DFT results

HSE06-D3(BJ)//r²SCAN+rVV10 run on a-SiO2 slab with 4.1 surface OH per nm², bis(cyclopentadienyl)ruthenium adsorbed on a full inhibitor layer of trimethoxy(propyl)silane (bound by Si(nPr)(OMe)3 + H* → SiC5H13O2* + CH4O; 2.8 per nm²), 1.45 nm² cell (remark: not checked against measurements; one patch of a glass that a learned potential made; the slab has a lower form) finished: E_ads of the molecule (negative = bound) = -0.55 eV